Simulation summary

surface of dried amorphous SiO₂, with exposed Si atoms under strain and 1.4 free OH per square nanometre, intact adsorbed XeF2, surface coverage 0.69 nm⁻²
functional: r2SCAN on r2SCAN+rVV10 geometries
remark: one small patch, and a learned potential made the glass; the surface is metastable, as it has a lower form; at best metastable, as a reacted form is lower
adsorption-induced vacuum level shift ΔE_vac (relative to the surface without adsorbate): -0.69 eV